First-principles data

r²SCAN+U gives Mg2FeAsO6 [R3] a phonon free energy F_ph(50 K) of 76 meV per atom, a phonon free energy F_ph(100 K) of 75 meV per atom, a phonon free energy F_ph(200 K) of 70 meV per atom, a phonon free energy F_ph(298 K) of 59 meV per atom, a phonon free energy F_ph(600 K) of -11 meV per atom and a phonon free energy F_ph(1000 K) of -158 meV per atom. r2SCAN meta-GGA gives the O 1s photoelectron line of rhombohedral In₂O₃ (reference: IrO2, in space group 136) a core-level binding energy referenced to the VBM of 527.72 eV, a core-electron binding energy shift (ΔCEBE) of -2.28 eV, an initial-state term of the binding energy shift ΔE_B of -3.56 eV and a final-state part of the XPS binding energy shift of 1.29 eV. r2SCAN meta-GGA gives Cd₄OF₆ [P4₂/nmc] a centre of the most intense infrared absorption band of 230 cm⁻¹, an I_IR of the strongest band of 879 km/mol, a ΣI_IR of 2647 km/mol and a highest polar longitudinal optical phonon frequency of 513 cm⁻¹. r²SCAN+rVV10 gives AlSb [P42/mnm] (at 600 K) a lattice thermal conductivity along the a axis within a single 100 nm grain of 4.0 W/m·K, a b-axis lattice thermal conductivity of a single 100 nm grain of 4.0 W/m·K and a lattice thermal conductivity along the c axis within a single 100 nm grain of 5.8 W/m·K. r2SCAN meta-GGA predicts that Th₃P₄ [I4̄3d] has a CBM shift per unit temperature at 300 K excluding lattice expansion of 0.01 meV/K, a conduction band edge shift due to zero-point motion in a fixed cell of -4 meV and a fixed-lattice ΔE_CBM(300 K) of -1 meV. r²SCAN+U gives Zn₂Mn₃O₈ [C2/m] (at 600 K) a cutoff frequency for 50% of the phonon heat transport in 100 nm grains of 87 cm⁻¹ and a cutoff frequency for 90% of the phonon heat transport in 100 nm grains of 330 cm⁻¹. r2SCAN meta-GGA gives 2H-MoSeS [P63mc] a hole polaron coupling constant α of 0.027 and a Fröhlich coupling constant α_e of 0.023. r²SCAN+U+rVV10 and HSE06 gives MnPdO₄ [C2/m] a centre of the most intense infrared absorption band of 495 cm⁻¹, an I_IR of the strongest band of 1829 km/mol, a ΣI_IR of 5250 km/mol and a highest polar longitudinal optical phonon frequency of 686 cm⁻¹.